Ti2N2O in Cmc21
functional: LDA
calculated E$_{g}$^dir: 2.068 eV

trigonal MgZn$_{5}$O$_{6}$ in No. 157, -1.5% biaxial strain in the (0001) plane
functional: HSE06@PBE
calculated E$_{g}$^dir: 2.858 eV

HfZrSn$_{2}$S$_{8}$, atomically thin sheet
functional: LDA
calculated E$_{g}$^dir: 0.165 eV

rhombohedral Mg$_{2}$SnGeO$_{6}$ in No. 146
functional: revTPSS
calculated E$_{g}$^dir: 3.168 eV